freestanding HfO$_2$ membrane with (101) faces and 8 cation layers, derived from the polar oIII polymorph (Pca2_1), polar axis along c, 1×2 cell, OH⁻ added to the positive face and H⁺ to the negative face, 3 of each per 73 Å² cell by one-shot HSE06 on r2SCAN+rVV10 orbitals and geometries (remark: not checked against measurements; sensitive to the arrangement of H; the k-mesh can miss a band edge) -> ionisation energy (polarization's positive face) 6.99 eV, ionisation energy (polarization's negative face) 6.16 eV, electron affinity (polarization's positive face) 2.20 eV, electron affinity (polarization's negative face) 1.37 eV, calculated band gap (counting any surface states) 4.79 eV
freestanding ZrO$_2$ membrane with (111) faces and 5 cation layers, derived from the polar oIII polymorph (Pca2_1), polar c axis, OH⁻ groups added to the positive face and H⁺ ions to the negative face, 2 of each per 46 Å² surface cell by one-shot HSE06 on r2SCAN+rVV10 orbitals and geometries (remark: not checked against measurements; sensitive to the arrangement of H; the k-mesh can miss a band edge) -> ionisation energy (polarization's positive face) 6.50 eV, ionisation energy (polarization's negative face) 6.48 eV, electron affinity (polarization's positive face) 1.10 eV, electron affinity (polarization's negative face) 1.09 eV, calculated band gap (counting any surface states) 5.40 eV
slab model of the tetragonal Hf$_{0.5}$Zr$_{0.5}$O$_2$ (101) surface (P42/nmc, free-standing, 5 cation layers), indexed using lattice parameters 3.6, 3.6 and 5.2 Å, Hf planes alternating with Zr planes, 1 exchange(s) of type O → 2 F per 45 Å² on each of the two surfaces by r2SCAN+rVV10 (remark: not checked against measurements; the k-mesh can miss a band edge) -> ionisation energy (face with the higher vacuum level) 8.23 eV, ionisation energy (face with the lower vacuum level) 8.19 eV, electron affinity (face with the higher vacuum level) 3.51 eV, electron affinity (face with the lower vacuum level) 3.47 eV, calculated band gap (counting any surface states) 4.72 eV